Simulation summary

r2SCAN+rVV10 gives a W-for-Sc substitution (WSc) in orthorhombic Fe1 Sc1 Zr2 (space group Pnma) (25% W-doped) an electronic density of states near the Fermi level (within about 0.4 eV) of 1.037 states/eV per atom. r2SCAN+SOC gives a neutral La-on-Pd antisite (site 1 of 3) in La2PtPd5 (space group Pbam) (32-atom cell, from the pure elements) (remark: doubtful: it includes the strain energy of another functional's geometry) an E_form of 1.28 eV. PBEsol gives a neutral Cu interstitial defect (Cu_i) in monoclinic ordered Ga0.6Al0.4P0.6Sb0.4 (space group Cm) (30-atom supercell, elemental reference states) an E_form of 1.60 eV. r2SCAN+D3(BJ) predicts that monoclinic Ag2 Cd1 Se1 Si1 Te3 (space group Cm) (remark: doubtful: it includes the strain energy of another functional's geometry) has a formation energy from the elements of -0.23 eV per atom. LDA (VWN) gives Nb substituting for Sn in CoSn2 (space group I4/mcm) (25% Nb) an electronic density of states near the Fermi level (within about 0.4 eV) of 0.736 states/eV per atom. PBEsol predicts that a neutral Se monovacancy (VSe) in hexagonal Cd1 S2 Se1 Zn2 (space group P6_3mc) (48-atom supercell, elemental reference states) has an E_form of 3.23 eV. PBEsol gives rhombohedral Co2 La2 Si1 (space group R-3m) an electronic density of states near the Fermi level (within about 0.4 eV) of 1.052 states/eV per atom. WC gives the (110) surface of CdCN2 (space group I-42d) (10.3 Å film) a CBM depth below vacuum of 3.47 eV. MACE-MPA-0 (machine-learned potential) gives monoclinic Ba2 La1 O3 (space group C2/m) a mean atomic volume of 20.6 A^3/atom. optPBE-vdW predicts that the (100) surface of RhCo2 (space group P4/nmm) (6.5 Å film) has a net magnetic moment μ of 1.21 μ_B/atom. PBEsol gives trigonal ordered Mg0.25Cd0.75S0.75Se0.25 (space group P3m1) a mean atomic volume of 25.0 A^3/atom. HSE06 predicts that the (010) surface plane of monoclinic ordered Sn0.5Ge0.5Te (space group Cm) (thickness t = 8.6 Å) has a computed direct gap E_g,dir of 0.897 eV. PBEsol predicts that the (11-20) surface plane of rhombohedral Co1 Fe6 (space group R-3) (thickness t = 5.2 Å) has a computed band gap E_g of 0.00 eV. PBEsol gives Ta4B7P (space group Cmmm) (close pair) an electronic density of states near the Fermi level (within about 0.4 eV) of 0.372 states/eV per atom. MACE-MPA-0 (machine-learned potential) predicts that trigonal Au1 Cu1 Pd1 Sn2 (space group P3m1) has a stiffness matrix element C44 of 15.30 GPa, a polycrystalline Poisson's ratio ν (Hill average) of 0.423, a longitudinal acoustic velocity (polycrystalline average) of 3.248 km s⁻¹, an isotropic aggregate V_S of 1.189 km s⁻¹ and an elastic Debye temperature θ_D of 149.7 K. GAM predicts that a neutral native Cl interstitial (Cl_i) in rhombohedral Ag2 Cl6 Mn1 Pb1 (space group R-3) (calculated in a cell of 30 atoms) has a total magnetic moment per cell of 13.99 μ_B and a maximum local spin moment of 4.541 μ_B.